Computed values

Within PBEsol on r2SCAN+rVV10 geometries, NaCl-type MgO with 2 Be substituted for Mg per 16 formula units (single quasirandom P1 structure, (111) thin film at a biaxial misfit strain of -1%, pseudocubic lattice parameters a ≤ b ≤ c) (remark: not checked against measurements) is found to have a mean O Born charge Z* parallel to a of -1.96 e, an average Z*bb(O) of -1.96 e and a mean Born effective charge Z*cc of O of -1.96 e.

Within PBEsol on r2SCAN+rVV10 geometries, perovskite SrTiO3 ((110) film at +3% biaxial strain, space group Cc, pseudocubic axes a ≤ b) (remark: not checked against measurements) is found to have a mean O Born charge Z* parallel to a of -3.05 e, an average Z*bb(O) of -3.05 e and a mean Born effective charge Z*cc of O of -2.84 e.

Within PBEsol on r2SCAN+rVV10 geometries, zirconium-alloyed rutile TiO2 containing 1 Zr in place of Ti per 8 formula units ((001) thin film at an equibiaxial strain of 0%, C2/m phase, axes of the rutile prototype with a ≤ b) (remark: not checked against measurements) is found to have a mean O Born charge Z* parallel to a of -3.00 e, an average Z*bb(O) of -3.00 e and a mean Born effective charge Z*cc of O of -3.67 e.

Within PBEsol on r2SCAN+rVV10 geometries, rutile TiO2 with 1 Zn for Ti and 1 O vacancy in 12 formula units (lowest arrangement found, stress-free, space group Pm, the ideal rutile cell's axes a ≤ b) (remark: not checked against measurements) is found to have a mean O Born charge Z* parallel to a of -2.88 e, an average Z*bb(O) of -2.88 e and a mean Born effective charge Z*cc of O of -3.43 e.

Within PBEsol on r2SCAN+rVV10 geometries, perovskite SrHfO3 ((001) film at -1% biaxial strain, space group P21/m, pseudocubic axes a ≤ b) (remark: not checked against measurements) is found to have a mean O Born charge Z* parallel to a of -2.75 e, an average Z*bb(O) of -2.74 e and a mean Born effective charge Z*cc of O of -2.74 e.

Within PBEsol on r2SCAN+rVV10 geometries, Ruddlesden-Popper Sr3Ti2O7 ((001) film at 0% biaxial strain, space group I4/mmm, the ideal Ruddlesden-Popper cell's axes a ≤ b) (remark: not checked against measurements) is found to have a mean O Born charge Z* parallel to a of -3.07 e, an average Z*bb(O) of -3.07 e and a mean Born effective charge Z*cc of O of -2.82 e.

perovskite-structured LaAlO3 (epitaxial (110) film, 0% in-plane biaxial strain, R-3c symmetry, axes apc ≤ bpc) was studied in PBEsol on r2SCAN+rVV10 geometries (remark: not checked against measurements; its symmetry isn't settled), where its mean O Born charge Z* parallel to a equals -2.45 e, its average Z*bb(O) equals -2.45 e and its mean Born effective charge Z*cc of O equals -2.45 e.